Computed values

Compound	Symmetry	Case	Method	Computed gap between filled and empty levels [eV]
CaPd3Ti4O12 (calcium palladium titanium oxide)	Im-3, no. 204	vanadium-for-titanium substitution, on 1 of 8 sublattice sites	PBEsol	0.000
stannite-type SnCdCu2Se4	-	point defect Ru_Sn, on 1 of 4 sublattice sites	r²SCAN	0.151
AuCoS2	P2/c	-	PBEsol	0.000
HfNiGe (hafnium nickel germanide)	F-43m, no. 216	point defect V_Ge^×, 24 atoms per supercell	HSE06	0.090